{"compound": "amorphous InGaO_x (In/Ga = 1/2)", "system": "In atom (bonded to 5 O; to 6 O without the defect; 2.58 Å from the defect) at an O vacancy (charge 0; the missing O was bonded to 2 In and 2 Ga; nearest metals In at 1.8 Å, Ga at 2.1 Å, Ga at 2.1 Å, In at 2.6 Å and Ga at 3.3 Å)", "method": "r²SCAN", "remark": "not checked against measurements; a learned potential made the glass; with the core hole its sign may differ", "initial-state In 1s core-level binding energy shift relative to the In average in the defect-free film [eV]": 0.18, "initial-state contribution to the In 1s binding energy shift, referenced to the same atom with no defect present [eV]": 0.36}
{"compound": "amorphous In-Ga-Zn oxide (In:Ga:Zn = 1:4:1)", "system": "In atom (neighbours O at 2.03, 2.06, 2.08, 2.11 and 2.36 Å; nearest metal Ga at 3.05 Å), defect-free, quenched sample 3", "method": "r²SCAN", "remark": "not checked against measurements; a learned potential made the glass", "initial-state In 1s core-level binding energy shift relative to the In average in the defect-free film [eV]": -0.44}
{"compound": "amorphous InGaZnO4", "system": "In atom (bonded to 6 O; 3.84 Å from the defect) at an O vacancy holding one H (charge -1; as H on metal; the missing O was bonded to 2 Ga and 1 Zn; nearest metals Ga at 1.5 Å, Ga at 1.5 Å, Zn at 2.0 Å, Zn at 3.8 Å and In at 3.8 Å)", "method": "r²SCAN", "remark": "not checked against measurements; a learned potential made the glass; metals trap two of the electrons, and in HSE06 such forms are almost never as stable as charge +1; without the cell's charged background, about 0.2 eV higher per unit of positive charge; with the core hole its sign may differ", "initial-state In 1s core-level binding energy shift relative to the In average in the defect-free film [eV]": 0.33, "initial-state contribution to the In 1s binding energy shift, referenced to the same atom with no defect present [eV]": 0.02}
{"compound": "amorphous multicomponent oxide with In, Ga and Zn cations in a mole ratio of 3:1:1", "system": "In atom (bonded to 6 O; 3.68 Å from the defect) at an O vacancy (charge 0; the missing O was bonded to 2 In and 2 Zn; nearest metals Zn at 1.4 Å, Zn at 1.5 Å, In at 2.4 Å, In at 2.6 Å and Zn at 3.6 Å)", "method": "r²SCAN", "remark": "not checked against measurements; a learned potential made the glass; with the core hole its sign may differ", "initial-state In 1s core-level binding energy shift relative to the In average in the defect-free film [eV]": -0.38, "initial-state contribution to the In 1s binding energy shift, referenced to the same atom with no defect present [eV]": 0.08}
{"compound": "amorphous multicomponent oxide with In, Ga and Zn cations in a mole ratio of 1:1:4", "system": "In atom (bonded to 5 O; 3.81 Å from the defect) at an O vacancy holding one H (charge +1; as H on metal; the missing O was bonded to 1 In and 3 Zn; nearest metals Zn at 1.8 Å, Zn at 1.8 Å, Zn at 2.0 Å, In at 2.4 Å and Ga at 3.6 Å)", "method": "r²SCAN", "remark": "not checked against measurements; a learned potential made the glass; without the cell's charged background, about 0.2 eV higher per unit of positive charge; with the core hole its sign may differ", "initial-state In 1s core-level binding energy shift relative to the In average in the defect-free film [eV]": 0.24, "initial-state contribution to the In 1s binding energy shift, referenced to the same atom with no defect present [eV]": 0.11}
{"compound": "amorphous multicomponent oxide with In, Ga and Zn cations in a mole ratio of 2:1:3", "system": "In atom (bonded to 6 O; 2.65 Å from the defect) at interstitial H (charge -1; as H on metal; nearest metals Zn at 1.7 Å, Ga at 1.8 Å, In at 2.6 Å, Ga at 3.0 Å and Zn at 3.0 Å)", "method": "r²SCAN", "remark": "not checked against measurements; a learned potential made the glass; usually not the lowest form at this charge; without the cell's charged background, about 0.2 eV higher per unit of positive charge; with the core hole its sign may differ", "initial-state In 1s core-level binding energy shift relative to the In average in the defect-free film [eV]": -0.27, "initial-state contribution to the In 1s binding energy shift, referenced to the same atom with no defect present [eV]": -0.04}
{"compound": "amorphous InZnO_x (In/Zn = 2/1)", "system": "In atom (bonded to 5 O; 3.34 Å from the defect) at interstitial H (charge -1; as H on metal; nearest metals Zn at 1.6 Å, Zn at 1.7 Å, In at 2.9 Å, In at 3.3 Å and Zn at 3.6 Å)", "method": "r²SCAN", "remark": "not checked against measurements; a learned potential made the glass; usually not the lowest form at this charge; includes a lasting rearrangement of the glass; without the cell's charged background, about 0.2 eV higher per unit of positive charge; with the core hole its sign may differ", "initial-state In 1s core-level binding energy shift relative to the In average in the defect-free film [eV]": 0.41, "initial-state contribution to the In 1s binding energy shift, referenced to the same atom with no defect present [eV]": 0.10}
{"compound": "amorphous InGaO_x (In/Ga = 1/1)", "system": "In atom (bonded to 5 O; to 6 O without the defect; 2.60 Å from the defect) at an O vacancy (charge +2; the missing O was bonded to 3 In and 1 Ga; nearest metals In at 2.1 Å, Ga at 2.2 Å, In at 2.3 Å, In at 2.6 Å and Ga at 3.4 Å)", "method": "r²SCAN", "remark": "not checked against measurements; a learned potential made the glass; without the cell's charged background, about 0.2 eV higher per unit of positive charge; with the core hole its sign may differ", "initial-state In 1s core-level binding energy shift relative to the In average in the defect-free film [eV]": 0.14, "initial-state contribution to the In 1s binding energy shift, referenced to the same atom with no defect present [eV]": 0.45}
{"compound": "amorphous In-Ga-Zn oxide (In:Ga:Zn = 1:3:2)", "system": "In atom (bonded to 6 O; 2.78 Å from the defect) at interstitial H (charge -1; as a hydroxyl; nearest metals Ga at 2.3 Å, Zn at 2.4 Å, Zn at 2.7 Å, In at 2.8 Å and Ga at 2.8 Å)", "method": "r²SCAN", "remark": "not checked against measurements; a learned potential made the glass; metals trap two of the electrons, and in HSE06 such forms are almost never as stable as charge +1; includes a lasting rearrangement of the glass; without the cell's charged background, about 0.2 eV higher per unit of positive charge; with the core hole its sign may differ", "initial-state In 1s core-level binding energy shift relative to the In average in the defect-free film [eV]": -0.02, "initial-state contribution to the In 1s binding energy shift, referenced to the same atom with no defect present [eV]": -0.26}
{"compound": "amorphous InGaO_x (In/Ga = 2/1)", "system": "In atom (bonded to 5 O; to 6 O without the defect; 2.34 Å from the defect) at an O vacancy (charge +2; the missing O was bonded to 3 In; nearest metals In at 2.2 Å, In at 2.3 Å, In at 2.5 Å, In at 3.4 Å and In at 3.4 Å)", "method": "r²SCAN", "remark": "not checked against measurements; a learned potential made the glass; without the cell's charged background, about 0.2 eV higher per unit of positive charge; with the core hole its sign may differ", "initial-state In 1s core-level binding energy shift relative to the In average in the defect-free film [eV]": 0.40, "initial-state contribution to the In 1s binding energy shift, referenced to the same atom with no defect present [eV]": 0.36}
{"compound": "amorphous InZnO_x (In/Zn = 1/1)", "system": "In atom (bonded to 5 O; 3.12 Å from the defect) at interstitial H (charge +1; as a hydroxyl; nearest metals Zn at 2.3 Å, Zn at 2.3 Å, Zn at 2.6 Å, In at 2.6 Å and In at 2.8 Å)", "method": "r²SCAN", "remark": "not checked against measurements; a learned potential made the glass; without the cell's charged background, about 0.2 eV higher per unit of positive charge; with the core hole its sign may differ", "initial-state In 1s core-level binding energy shift relative to the In average in the defect-free film [eV]": 0.33, "initial-state contribution to the In 1s binding energy shift, referenced to the same atom with no defect present [eV]": 0.12}
{"compound": "amorphous InGaO_x (In/Ga = 1/5)", "system": "In atom (bonded to 6 O; 2.56 Å from the defect) at interstitial H (charge +1; as a hydroxyl; nearest metals Ga at 2.2 Å, Ga at 2.5 Å, In at 2.6 Å, Ga at 2.8 Å and Ga at 3.0 Å)", "method": "r²SCAN", "remark": "not checked against measurements; a learned potential made the glass; without the cell's charged background, about 0.2 eV higher per unit of positive charge; with the core hole its sign may differ", "initial-state In 1s core-level binding energy shift relative to the In average in the defect-free film [eV]": -0.21, "initial-state contribution to the In 1s binding energy shift, referenced to the same atom with no defect present [eV]": 0.16}
{"compound": "amorphous In-Ga-Zn oxide (In:Ga:Zn = 1:1:2)", "system": "In atom (bonded to 6 O; 3.54 Å from the defect) at interstitial H (charge -1; as H on metal; nearest metals Zn at 1.6 Å, Zn at 1.9 Å, Ga at 2.5 Å, Zn at 2.6 Å and Ga at 3.0 Å)", "method": "r²SCAN", "remark": "not checked against measurements; a learned potential made the glass; usually not the lowest form at this charge; without the cell's charged background, about 0.2 eV higher per unit of positive charge; with the core hole its sign may differ", "initial-state In 1s core-level binding energy shift relative to the In average in the defect-free film [eV]": 0.00, "initial-state contribution to the In 1s binding energy shift, referenced to the same atom with no defect present [eV]": 0.00}
{"compound": "amorphous In2O3", "system": "In atom (bonded to 6 O; 2.48 Å from the defect) at interstitial H (charge -1; as a hydroxyl; nearest metals In at 2.5 Å, In at 2.6 Å, In at 2.7 Å, In at 2.8 Å and In at 2.9 Å)", "method": "r²SCAN", "remark": "not checked against measurements; a learned potential made the glass; it may ionize in a larger cell; metals trap two of the electrons, and in HSE06 such forms are almost never as stable as charge +1; includes a lasting rearrangement of the glass; without the cell's charged background, about 0.2 eV higher per unit of positive charge; with the core hole its sign may differ", "initial-state In 1s core-level binding energy shift relative to the In average in the defect-free film [eV]": -0.28, "initial-state contribution to the In 1s binding energy shift, referenced to the same atom with no defect present [eV]": 0.10}
{"compound": "amorphous multicomponent oxide with In, Ga and Zn cations in a mole ratio of 4:1:1", "system": "In atom (bonded to 6 O; 3.14 Å from the defect) at an O vacancy (charge +2; the missing O was bonded to 2 In and 1 Zn; nearest metals In at 2.3 Å, Zn at 2.4 Å, In at 2.6 Å, Zn at 2.9 Å and In at 3.1 Å)", "method": "r²SCAN", "remark": "not checked against measurements; a learned potential made the glass; without the cell's charged background, about 0.2 eV higher per unit of positive charge; with the core hole its sign may differ", "initial-state In 1s core-level binding energy shift relative to the In average in the defect-free film [eV]": 0.06, "initial-state contribution to the In 1s binding energy shift, referenced to the same atom with no defect present [eV]": 0.11}
{"compound": "amorphous InZnO_x (In/Zn = 1/3)", "system": "In atom (bonded to 6 O and 1 H; to 6 O without the defect; 1.86 Å from the defect) at interstitial H (charge -1; as H on metal; nearest metals Zn at 1.7 Å, In at 1.9 Å, Zn at 2.2 Å, In at 2.5 Å and Zn at 2.9 Å)", "method": "r²SCAN", "remark": "not checked against measurements; a learned potential made the glass; usually not the lowest form at this charge; without the cell's charged background, about 0.2 eV higher per unit of positive charge; with the core hole its sign may differ", "initial-state In 1s core-level binding energy shift relative to the In average in the defect-free film [eV]": 0.04, "initial-state contribution to the In 1s binding energy shift, referenced to the same atom with no defect present [eV]": -0.05}